DFT results

When the reaction C6H13S* → C6H12 + S* + H* at a full inhibitor layer of hexanethiol (bound by HexSH + OH* → C6H13S* + H2O; 4.2 per nm²) on amorphous HfO2 film surface with an areal OH density of 6.7/nm² (supercell area of 1.19 nm²) is calculated with transition-state theory on HSE06-D3(BJ)//r²SCAN+rVV10 (remark: r2SCAN+rVV10 missed its lab check on layers' densities and losses; one patch of a glass that a learned potential made; the loss may only thin the layer; with estimated vibrations), the base-10 logarithm of the per-site net rate in s⁻¹ at 150 °C, assuming no competing reactions is -11.8, the base-10 logarithm of the per-site net rate in s⁻¹ at 250 °C, assuming no competing reactions is -7.1, the base-10 logarithm of the per-site net rate in s⁻¹ at 350 °C, assuming no competing reactions is -3.9 and the base-10 logarithm of the per-site net rate in s⁻¹ at 450 °C, assuming no competing reactions is -1.5. When the gas-phase dissociative electron attachment e⁻ + Rh(acac) → Rh⁻ + acac (acac: acetylacetonato) is calculated with ωB97M-V//ωB97X-D3(BJ) (remark: not checked against measurements; a ground state's spin is unsure; spin-contaminated; an atom's spin-orbit lowering may be too small), the thermodynamic threshold (T = 0 K) is 2.46 eV. When the acid dissociation [Cu(C6H5N3)(H2O)2]⁺(aq) ⇌ [Cu(C6H4N3)(H2O)](aq) + H2O + H⁺(aq) (ligand, in any protonation state: benzotriazole) is calculated with PBE0-D3(BJ)/SMD//B3LYP-D4 with no outer waters and a literature proton hydration energy (remark: the same calculation in ωB97M-V/SMD missed its lab check; the method's mean absolute error on like measurements is 4.1 log units), the acidity constant pK_a at 25 °C is 6.7. When H2O on Si(111) terminated by one Cl atom per surface Si atom (molecular adsorption, coverage 0.87 nm⁻²) is calculated with rev-vdW-DF2//r²SCAN+rVV10 (remark: not checked against measurements), the adsorption energy (negative if bound) is -0.12 eV. When Sc-doped wurtzite AlN with Sc on 37.5% of cation sites (no applied stress, one quasirandom Al30Sc18N48 supercell, lowest-energy route found for polarity inversion of 48 f.u., path unconstrained) is calculated with r²SCAN+rVV10 (remark: not checked against measurements; its saddle is one of uniform reversal), the polarization reversal barrier is 56.8 meV per formula unit. We ran HSE06 ΔSCF on the mean line of the regular Ga atoms inside the GaAs in a stack of HfO2 on Ga-terminated GaAs(001) (remark: one small model of the interface) and found that its offset of the GaAs-VBM-referenced Ga 2p binding energy from the vacuum-referenced value for GaCl3 vapor is -9.62 eV. We ran transition-state theory on ωB97M-V//r²SCAN+rVV10 on the reaction SiHCl(g) + H* → SiH2Cl* (insertion in a surface bond) at a surface C atom at a step's edge on H-covered 4H-SiC(0001) surface with steps one bilayer high (surface supercell of 2.62 nm²) (remark: not checked against measurements) and found that its log10 of the reaction rate per free site in s⁻¹ from the gas at 1 Torr and 1100 °C is -2.7, its log10 of the reaction rate per free site in s⁻¹ from the gas at 1 Torr and 1350 °C is -1.8, its log10 of the reaction rate per free site in s⁻¹ from the gas at 1 Torr and 1600 °C is -1.2, its log₁₀ of the first-order rate constant for reaction from the adsorbed state, in s⁻¹, at 1100 °C is 6.2, its log₁₀ of the first-order rate constant for reaction from the adsorbed state, in s⁻¹, at 1350 °C is 7.2 and its log₁₀ of the first-order rate constant for reaction from the adsorbed state, in s⁻¹, at 1600 °C is 8.0. We ran harmonic transition-state theory on RPBE//rev-vdW-DF2 on the surface reaction Pt(CH3)2_ads → Pt(CH3)_ads + CH3_ads over Pt(111) (remark: no saddle, as the path falls straight to the products) and found that its decadic logarithm of the forward rate coefficient in s⁻¹ at 200 °C is 6.4, its decadic logarithm of the forward rate coefficient in s⁻¹ at 300 °C is 7.4, its decadic logarithm of the forward rate coefficient in s⁻¹ at 400 °C is 8.1 and its common logarithm of the rate constant of the back reaction in s⁻¹ per site, at 300 °C and unit coverages is 7.9. We ran ωB97X-D3(BJ) on the reactant complex of the gas-phase reaction Ru(C2H5)Cp(CO)2 + Si(O)(OSiH3)3 → Ru(C2H4)Cp(CO)2 + Si(OH)(OSiH3)3 (doublet; second reactant: a molecular model of a non-bridging oxygen, which is an Si-O radical; surface modeled: silica) and found that its S − ΣS(free reactants) at 298 K, 1 bar is -223.8 J/(mol K), its bond length d_Ru–O of the additional bond between the two reacting species is 2.43 angstrom, its Ru-O Mayer bond order (extra bond between the reactants) is 0.39, its Hirshfeld fragment charge (first reactant) is 0.56 e and its total spin population on the atoms of the first reactant is 0.78. When layered hexagonal phase of Ga0.75Sc0.25N with an indium cation fraction of 8.33%, constrained to stay flat (zero external stress, random alloy modelled by one Ga32Sc12In4N48 SQS) is calculated with HSE06 on r²SCAN+rVV10 geometries (remark: not checked against measurements), the ΔEv relative to wurtzite (anion alignment) is 0.72 eV and the conduction band edge position relative to the wurtzite conduction band edge, aligned at the anions is 0.00 eV. We ran DFT (r2SCAN) on an O atom (bonded to 2 In, 1 Ga and 1 Zn; 2.27 Å from the defect) at an O vacancy (charge +2; the missing O was bonded to 2 In, 1 Ga and 1 Zn; nearest metals Zn at 2.0 Å, In at 2.2 Å, Ga at 2.3 Å, In at 2.6 Å and Zn at 3.1 Å) in amorphous In-Ga-Zn oxide (In:Ga:Zn = 4:2:3) (remark: such values missed their lab check; a learned potential made the glass) and found that its C_Q (e²qQ/h) of ¹⁷O is 3.27 MHz and its asymmetry parameter of the nuclear quadrupole interaction is 0.14. We ran transition-state theory on rev-vdW-DF2//r²SCAN+rVV10 on the reaction O-H* + Ru(cymene)(chd) → O-Ru(cymene)(chd·H)* (Ru(cymene)(chd) = (1,3-cyclohexadiene)(p-cymene)ruthenium) at a full inhibitor layer of (dimethylamino)trimethylsilane (bound by SiMe3(NMe2) + H* → SiC3H9* + C2H7N; 2.8 per nm²), less one molecule per cell, on amorphous SiO2 film surface with an areal OH density of 4.1/nm² (supercell area 1.45 nm², p_gas = 10 Pa) (remark: not checked against measurements; an unconfirmed saddle; one patch of a glass that a learned potential made; the product can fall back, so it assumes a further step that takes 1 s; the slab has a lower form; with estimated vibrations) and found that its base-10 logarithm of the per-site net rate in s⁻¹ at 150 °C, assuming no competing reactions is -19.9, its base-10 logarithm of the per-site net rate in s⁻¹ at 250 °C, assuming no competing reactions is -19.2 and its base-10 logarithm of the per-site net rate in s⁻¹ at 350 °C, assuming no competing reactions is -18.8.